First-principles data

Compound	Symmetry	Method	Result
cubic Co8RhSe8	Fm-3m	r2SCAN meta-GGA	nearest-neighbour Co–Se distance 2.32 Å; nearest-neighbour Rh–Se distance 2.51 Å
tetragonal TaRh2Pd	P4/mmm	r2SCAN meta-GGA	nearest-neighbour Rh–Pd distance 2.73 Å; nearest-neighbour Ta–Rh distance 2.73 Å
monoclinic Rb2Sc2HfS6	C2/m	r²SCAN+rVV10	nearest-neighbour Hf–S distance 2.55 Å; nearest-neighbour Sc–S distance 2.59 Å; nearest-neighbour Rb–S distance 3.27 Å
orthorhombic La3Zn2Ge2	Immm	r2SCAN meta-GGA	Zn–Zn nearest-neighbor distance 2.43 Å; nearest-neighbour Zn–Ge distance 2.55 Å; nearest-neighbour La–Ge distance 3.20 Å; nearest-neighbour La–Zn distance 3.21 Å
rhombohedral TiHTeI	R3m	r²SCAN+rVV10	nearest-neighbour Ti–H distance 2.08 Å; nearest-neighbour Ti–Te distance 2.79 Å; nearest-neighbour H–I distance 2.86 Å
tetragonal Ti2VPd9	P4/mmm	r2SCAN meta-GGA	nearest-neighbour Ti–Pd distance 2.72 Å; Pd–Pd nearest-neighbor distance 2.74 Å; nearest-neighbour V–Pd distance 2.75 Å
orthorhombic SrNiP2	Cmcm	r2SCAN meta-GGA	nearest-neighbour Ni–P distance 2.30 Å; nearest-neighbour Sr–P distance 3.08 Å
tetragonal Mg30ZnAlO32	P4/mmm	r2SCAN meta-GGA	nearest-neighbour Al–O distance 1.87 Å; nearest-neighbour Mg–O distance 2.02 Å; nearest-neighbour Zn–O distance 2.19 Å
Ca3SiAs4	Pnma	r2SCAN meta-GGA	nearest-neighbour Si–As distance 2.27 Å; nearest-neighbour Ca–As distance 2.90 Å
tetragonal Rh3ZnGa2	P4/mmm	r2SCAN meta-GGA	nearest-neighbour Rh–Ga distance 2.55 Å; nearest-neighbour Rh–Zn distance 2.62 Å
SmOsSi3	I4mm	r2SCAN meta-GGA	nearest-neighbour Os–Si distance 2.33 Å; nearest-neighbour Sm–Si distance 3.08 Å
hexagonal ScPtSi	P-6m2	r2SCAN meta-GGA	nearest-neighbour Pt–Si distance 2.45 Å; nearest-neighbour Sc–Si distance 2.80 Å; nearest-neighbour Sc–Pt distance 2.89 Å